Simulation summary

Within r2SCAN+rVV10, a Zr adatom on bare AlN(10$\bar{1}$0) (remark: this method missed its lab check on barriers; assumes that the spin changes freely along the path) is found to have a ΔE$_{hop}$, second easiest direction of 2.786 eV.